diffusion of the Al self-interstitial along the coincidence interface of Al3Sc(111) with Ti(0001), matched at 1:4 surface cells, rotated by 0°, Ti strained by -1.6% and -1.6% / DFT (PBEsol) (remark: the same calculation in r2SCAN missed its lab check; an idealized interface; metastable, as the host can rebuild around the defect) / segregation energy relative to the same defect in bulk Al$_{3}$Sc (negative = favourable): -0.80 eV